Computed values

Crystal	Space group	System	Theory	Result
Au3HfTe4	P-43m	-	r2SCAN+rVV10	calculated density 9.11 g/cm³; decomposition energy (negative if stable) 58 meV/atom; E_coh 3.84 eV atom⁻¹; density of states at the Fermi level 0.45 per eV per atom
Cu16CdSnB14Se32	I-4	non-spin-polarized	r2SCANh	calculated density 5.73 g/cm³
Ti4NiBi2	I4/mcm	-	r²SCAN	calculated density 8.15 g/cm³; decomposition energy (negative if stable) -42 meV/atom; E_coh 4.32 eV atom⁻¹; density of states at the Fermi level 0.55 per eV per atom
ErPt2Cu	P4/mmm	-	r²SCAN	calculated density 15.84 g/cm³; decomposition energy (negative if stable) -1 meV/atom; density of states at the Fermi level 0.15 per eV per atom